* monoclinic Pb2Sn2Ge4SeS7 in Cm: optB86b-vdW hole mass (harmonic mean over directions) 0.685 m_e
* shandite-type Sn2Ni3S2, P_S, doped with 25% phosphorus: r2SCAN density of states within about 0.4 eV of the Fermi level 0.501 states/eV per atom
* hexagonal In2Na in P6/mmm, neutral B_i, 36-atom simulation cell, Na-rich chemical potentials: MACE-MPA-0 (machine-learned potential) formation energy 2.23 eV
* hexagonal CuCaP in P6_3/mmc, Si_P, on 1 of 8 sublattice sites: SevenNet-0 (machine-learned potential) substitution energy 1.54 eV
* wurtzite AlAs in P63mc, (10-10) surface, 13.9 Å film: r2SCAN+D4 ionization energy 5.62 eV; vs experiment: AlAs (F-43m): ionisation energy 6 eV
* Cu3Pt in Pm-3m, (111) surface, 8.6 Å film: LDA density of states within about 0.2 eV of the Fermi level 0.353 states/eV per atom
* orthorhombic Cd5S4Se(100) surface in Imm2, t_film = 4.2 Å: PBEsol surface energy 0.34 J/m²
* tetragonal Hf3C2N(001) surface in I4/mmm, t_film = 6.9 Å: WC density of states within about 0.2 eV of the Fermi level 0.211 states/eV per atom
* cubic MgTi(110) surface in Pm-3m, t_film = 11.8 Å: PBEsol density of states within about 0.2 eV of the Fermi level 1.518 states/eV per atom
* HgZnS2 in R3m, (11-20) surface, 7.9 Å film: HSE06@PBE calculated smallest direct gap 2.342 eV
* rhombohedral SnAgSe2 in R-3m, Ga_Sn, on 1 of 7 sublattice sites: PBE substitution energy 0.09 eV
* monoclinic Zn4MgO5 in Cm, neutral V_Zn (site 4 of 4), supercell of 30 atoms: PBE net spin moment of the cell 1.999 μB, largest spin moment on one atom 0.251 μB
* Sn2SeS3, neutral V_Se in a sheet, supercell of 36 atoms: PBEsol (remark: doubtful: the cell's symmetry or starting geometry may have kept it from a lower structure) work function 4.98 eV
* GaAlP2 in R3m: PET-OMat-S+D3(BJ) (machine-learned potential) formation energy -0.49 eV per atom
* trigonal CSi3 in P3m1, neutral C_i, supercell of 36 atoms: GFN1-xTB (tight binding) density of states within about 0.4 eV of the Fermi level 0.141 states/eV per atom
* L11 CuNi: r2SCAN (remark: doubtful: it includes the strain energy of another functional's geometry) formation energy 0.04 eV per atom
* rhombohedral Sb2Se2Te in R3m, free-standing 2D crystal, number of layers: 2: PBE (remark: doubtful: it includes the strain energy of another functional's geometry) cleavage energy -0.01 J/m²
* SnSi2CGe2 in Imm2, neutral Ge-on-Sn antisite, 30-atom cell, from the pure elements: LDA formation energy -0.16 eV
* orthorhombic W2NbTaSe8 in Pmm2: optB88-vdW volume 22.3 Å³ per atom
* monoclinic Al6P3Sb2As in Pm: PBE calculated band gap 0.73 eV
* monoclinic SnSSe in P2_1/m, free-standing 2D crystal, 1-layer slab: r2SCAN+D3(BJ) electron affinity 5.21 eV
* orthorhombic NbTaAs2 in Imm2: r2SCAN lattice constant a 3.441 Å, lattice constant b 3.458 Å, lattice constant c 11.75 Å
* trigonal ZrNbCN in P3m1: PBE density of states within about 0.4 eV of the Fermi level 0.234 states/eV per atom, shear modulus (Hill average) 148.3 GPa, Young's modulus (Hill average) 374.6 GPa, elastic constant C11 499.7 GPa, elastic constant C12 155.2 GPa, elastic constant C13 129.1 GPa
* ThAu2 in P6/mmm: r2SCAN density of states within about 0.4 eV of the Fermi level 0.607 states/eV per atom